Crystal & Space group & System & Theory & Remark & Result \\
\hline
Si & - & nearest-neighbor As$_\text{Si}$–Si$_\text{i}$ pair, μ$_{tot}$(q = 0) = 1 μB, μ$_{tot}$(q = -1) = 0 μB & HISS & it has rearranged away from the named sites; such values missed their lab check & structural relaxation energy of the q = 0 state from the atomic positions of the q = -1 state 0.16 eV; mean number of phonons emitted (Huang–Rhys factor) on relaxing in charge state 0 from the charge -1 geometry 15; effective phonon frequency ħΩ for charge state 0 in the 0/-1 configuration coordinate diagram 11 meV; structural relaxation energy of the q = -1 state from the atomic positions of the q = 0 state 0.12 eV; mean number of phonons emitted (Huang–Rhys factor) on relaxing in charge state -1 from the charge 0 geometry 12; effective phonon frequency ħΩ for charge state -1 in the 0/-1 configuration coordinate diagram 10 meV \\
alpha-quartz SiO2 & P3221 & vacancy of O next to a vacancy of O, net spin 1 μB at charge +1 and 0 μB at charge 0, in a metastable form at charge 0 & HSE & one charge is never the lowest (negative U); such values missed their lab check & structural relaxation energy of the q = +1 state from the atomic positions of the q = 0 state 1.31 eV; mean number of phonons emitted (Huang–Rhys factor) on relaxing in charge state +1 from the charge 0 geometry 29; effective phonon frequency ħΩ for charge state +1 in the +1/0 configuration coordinate diagram 37 meV; structural relaxation energy of the q = 0 state from the atomic positions of the q = +1 state 1.33 eV; mean number of phonons emitted (Huang–Rhys factor) on relaxing in charge state 0 from the charge +1 geometry 27; effective phonon frequency ħΩ for charge state 0 in the +1/0 configuration coordinate diagram 42 meV \\
monoclinic HfO2 & P21/c & W on Hf's site next to interstitial H, net spin 2 μB at charge -1 and 1 μB at charge -2, in a metastable form at charge -2 & HISS & such values missed their lab check & structural relaxation energy of the q = -1 state from the atomic positions of the q = -2 state 1.33 eV; mean number of phonons emitted (Huang–Rhys factor) on relaxing in charge state -1 from the charge -2 geometry 44; effective phonon frequency ħΩ for charge state -1 in the -1/-2 configuration coordinate diagram 26 meV; effective phonon frequency ħΩ for charge state -2 in the -1/-2 configuration coordinate diagram 24 meV \\